[r²SCAN] sillenite bismuth silicon oxide, temp. 300 K: lattice thermal conductivity = 0.85 W/(m K), isotopically pure lattice thermal conductivity = 0.86 W/(m K), lattice thermal conductivity in 100 nm grains = 0.80 W/(m K), lattice thermal diffusivity = 0.42 mm²/s, isochoric heat capacity = 2.05 MJ/(m³ K), heat capacity weighted anharmonic linewidth percent of frequency = 5.4
[r²SCAN+U] monoclinic Au2GeNiO4 (P2/m), temp. 300 K: lattice thermal conductivity = 19 W/(m K), isotopically pure lattice thermal conductivity = 20 W/(m K), lattice thermal conductivity in 100 nm grains = 11 W/(m K), lattice thermal diffusivity = 7.1 mm²/s, isochoric heat capacity = 2.73 MJ/(m³ K), heat capacity weighted anharmonic linewidth percent of frequency = 1.1
[r²SCAN] β-bismuth niobate, temp. 300 K: lattice thermal conductivity (a) = 2.0 W/(m K), lattice thermal conductivity (b) = 1.9 W/(m K), lattice thermal conductivity (c) = 1.7 W/(m K)
[r²SCAN] rhombohedral Ca3O18Sc2Se6 (R-3c), temp. 300 K: lattice thermal conductivity = 1.6 W/(m K), isotopically pure lattice thermal conductivity = 1.6 W/(m K), lattice thermal conductivity in 100 nm grains = 1.3 W/(m K), lattice thermal diffusivity = 0.75 mm²/s, isochoric heat capacity = 2.14 MJ/(m³ K), heat capacity weighted anharmonic linewidth percent of frequency = 2.7
[r²SCAN] orthorhombic copper magnesium aluminum oxide CuMg14AlO16 (Pmmm), temp. 600 K: lattice thermal conductivity = 5.9 W/(m K), isotopically pure lattice thermal conductivity = 6.0 W/(m K), lattice thermal conductivity in 100 nm grains = 4.5 W/(m K), lattice thermal diffusivity = 1.4 mm²/s, isochoric heat capacity = 4.12 MJ/(m³ K), heat capacity weighted anharmonic linewidth percent of frequency = 5.7
[r²SCAN+U] triclinic BaFeO8S2 (P-1), temp. 300 K: lattice thermal conductivity (a) = 1.7 W/(m K), lattice thermal conductivity (b) = 1.7 W/(m K), lattice thermal conductivity (c) = 1.5 W/(m K)
[r²SCAN+U] triple perovskite barium cobalt niobate, temp. 600 K: lattice thermal conductivity (a) = 2.8 W/(m K), lattice thermal conductivity (b) = 2.8 W/(m K), lattice thermal conductivity (c) = 2.4 W/(m K)
[r²SCAN] tetragonal cobalt gallium selenide CoGa2Se4 (I-4), temp. 300 K: lattice thermal conductivity = 9.7 W/(m K), isotopically pure lattice thermal conductivity = 10 W/(m K), lattice thermal conductivity in 100 nm grains = 4.7 W/(m K), lattice thermal diffusivity = 6.0 mm²/s, isochoric heat capacity = 1.63 MJ/(m³ K), heat capacity weighted anharmonic linewidth percent of frequency = 0.60